According to DFT-r2SCAN, Cs5Rb10Cu15SbO4(AsO4)9 [Cm, no. 8] (remark: the magnetic order is undecided) has a highest magnetic moment on any atom of 0.43 μB, a μ_0M of 0.02 T and an energy of the lowest non-ferromagnetic order relative to the ferromagnetic state of 0.0 meV per magnetic atom. According to DFT-r2SCAN, MgVO2 [R-3m, no. 166] has a highest magnetic moment on any atom of 2.08 μB, a μ_0M of 0.00 T and an energy of the lowest non-ferromagnetic order relative to the ferromagnetic state of -343 meV per magnetic atom.